Ni3In2Bi (P6/mmm), ordered P6/mmm structure with 33% unlike-atom pairs by MACE-MPA-0 (machine-learned potential) → cell volume per atom 18.5 Å³ per atom
U2NiZnSn2 (P-6m2), (0001)-plane biaxial strain: +1% by DFT-HSE06 → net magnetization 1.02 Bohr magnetons per atom
CuAlSiTe4 (I-4), (001)-plane biaxial strain: -2% by DFT-HSE06 → cell volume per atom 29.2 Å³ per atom
ZnPtSn (F-43m) by r²SCAN+rVV10 → ΔH_f -0.51 eV/atom
Ba2BiCl (R-3m) by DFT-r2SCAN → direction-averaged hole mass m_h (harmonic mean) 0.586 m_e, G_VRH 12.44 GPa, isotropic Young's modulus in the Voigt–Reuss–Hill (VRH) scheme 31.20 GPa, elastic constant C11 44.84 GPa, elastic constant C12 16.68 GPa
MnRuCo3Ni3 (Amm2) by PET-OMat-S (machine-learned potential) → cell volume per atom 11.5 Å³ per atom
Ga5NPAs3 (P1), ordered Cm structure with 37% unlike-atom pairs by GFN1-xTB (tight binding) → energy measured from that of the Cm ordering with an unlike-pair fraction of 42% 3.354 meV atom⁻¹
Ca2CdO3 (P-3m1), in the Ca2MgO3 lattice by evGW0@r²SCAN → calculated minimum direct band gap 5.269 eV